Within HSE, IrO12RuSr8 (R-3) is found to have a calculated bandgap of 0.8 eV. Within HSE, the Se2TeZn3(010) surface (Cc) (thickness t = 18.4 Å) is found to have an average nearest-neighbour interatomic distance of 2.479 Å, a vertical distance between the film's topmost and bottommost nuclei of 17.01 Å and a minimum interatomic distance of 2.393 Å. Within HSEsol, the Ge2Sn(100) surface (Imma) (film thickness: 8.4 Å, termination: H) is found to have a calculated bandgap of 1.2 eV. AgLa2Si2 (C2/m) was studied in r²SCAN, where its lattice parameter a equals 11.23 Å, its b equals 4.478 Å, its length of lattice vector c equals 11.15 Å, its density ρ equals 5.992 g/cm³, its average nearest-neighbour interatomic distance equals 2.759 Å and its lattice angle β of the conventional cell equals 119.1 degrees. the Hf2NiPtSi2(11-20) surface (R3m) (thickness t = 10.4 Å) was studied in HSE, where its calculated Eg^dir equals 0.363 eV. Within r2SCAN+rVV10, the As5Ga4In(100) surface (I-4m2) (thickness t = 4.1 Å) is found to have a calculated Eg^dir of 1.559 eV. Measurements on Ga0.8In0.2As (alloy, F-43m) find a band gap of 1.13 eV (film, 300 K, direct, epitaxial single crystal on (100) GaAs, n = 1e17 to 1e18 cm-3, electroreflectance). Within r²SCAN, the AuGaZr4(101) surface (P4/mcc) (thickness t = 4.2 Å) is found to have a work function of 3.7 eV. the CrLiSe2(11-20) surface (R-3m) (thickness t = 14.6 Å) was studied in HISS, where its ionisation energy equals 5.7 eV. Within r2SCAN+D3(BJ), a neutral indium vacancy defect (VIn) (site 2 of 2) in GaIn2N8Sc5 (Cm) (32-site supercell) (remark: doubtful: the moment doesn't fit the electron count, so bands are partly filled on this k-mesh) is found to have a total spin magnetic moment of the cell of 2.312 μB and a maximum site-projected spin moment of 0.327 μB. Y4PdAg2Ga (R-3m) was studied in HSE (remark: doubtful: it includes the strain energy of another functional's geometry), where its formation enthalpy equals -0.6 eV per atom. the Al2Ga3P4Sb(100) surface (Imm2) (thickness t = 7.9 Å) was studied in GGA-PBEsol, where its surface energy per unit area equals 0.8 J m⁻². Within r2SCAN+SOC, SiY2Zn5 (P21/m) is found to have a near-Fermi-level density of states (DOS, window half-width ≈ 0.4 eV) of 0.327 states/eV per atom.